B3LYP-D4/C-PCM with 12 explicit outer waters gives aqueous [Bi(NH3)(OH)(H2O)4]²⁺ (octahedral, singlet) an average Bi–N distance for coordinated ammonia of 2.356 Å, an average Bi–O(hydroxide) bond length of 2.175 Å, an average Bi–O distance to the coordinated water molecules of 2.609 Å, a number of hydrogen bonds donated to outer-sphere water molecules of 11 and a count of accepted hydrogen bonds from outer-sphere water of 6.
rev-vdW-DF2 gives the decomposition of surface-bound CHCO to surface-bound CHC and oxygen adatom on Mo(110) (remark: not checked against measurements) a reaction energy with each species adsorbed separately of -1.95 eV.
RPBE//rev-vdW-DF2 predicts that the reaction RuH(PF3)4* → Ru(PF3)4* + H* on Ru(0001) (remark: this method puts whole depositions too far uphill; a bond is so stretched that an adsorbate may be little more than its pieces) has a reaction energy with each species adsorbed separately of -0.35 eV.
r2SCAN meta-GGA gives an O atom (bonded to 1 In, 1 Ga and 1 Zn; 3.94 Å from the defect) at interstitial H (charge +1; as a hydroxyl; nearest metals Ga at 2.3 Å, Zn at 2.5 Å, In at 2.6 Å, Ga at 2.8 Å and Zn at 3.4 Å) in a-InGaZnO4 at a low density of 5.24 g/cm³ (remark: not checked against measurements; a learned potential made the glass; includes a lasting rearrangement of the glass; without the cell's charged background, about 0.2 eV higher per unit of positive charge; with the core hole its sign may differ) an initial-state O 1s core-level binding energy shift relative to the O average in the defect-free film of 0.17 eV and an initial-state oxygen 1s core-electron binding energy minus that of the same atom without the defect of 0.23 eV.